DFT results

Formula, Symmetry, Case, Functional, Result
(010) PdNi₂ surface, #71, 3.5 Å film, DFT (PBEsol), N(E) within ~0.2 eV of EF 1.756 states/eV per atom; spin polarisation in the vicinity of the Fermi level -75.84 %; maximum atom-resolved spin moment 0.821 μ_B
(100) Ir₄Pd surface, #12, 11.9 Å film, DFT (PBE), N(E) within ~0.2 eV of EF 1.193 states/eV per atom
Mn3Ni6InGa2, P-3m1, "(10-10) surface, 7.2 Å film", DFT (PBE), N(E) within ~0.2 eV of EF 0.662 states/eV per atom; spin polarisation in the vicinity of the Fermi level -13.26 %; maximum atom-resolved spin moment 3.742 μ_B
Ge₃Si₂C, #156, -, PBE+D3(BJ), N(E) within ~0.2 eV of EF 0.072 states/eV per atom